{"formula": "F-43m GaAs(111)B deposited on P-3m1 La2O2Se(0001)", "xc": "r²SCAN+rVV10 with HSE06 band edges", "valence band lineup (GaAs measured from La2O2Se) [eV]": 0.852, "conduction band lineup (GaAs measured from La2O2Se) [eV]": -1.10}
{"formula": "Pbam Ca2SnO4(101)/F-43m ZnS(110) interface", "xc": "r²SCAN+rVV10", "ideal work of separation (W_sep) [J/m2]": 0.913, "shortest distance across the interface [Å]": 1.96, "interface dipole Δ [eV]": -1.57}
{"formula": "ScSi/Si(111) interface, with P segregation", "xc": "DFT-r2SCAN", "interface energy per unit area [J/m2]": 0.722}
{"formula": "I4/mmm Ba2ZrO4(001)/I4/mmm Sr2TiO4(001) interface", "xc": "r²SCAN+rVV10", "ideal work of separation (W_sep) [J/m2]": 0.699, "shortest distance across the interface [Å]": 2.56, "interface dipole Δ [eV]": -0.162}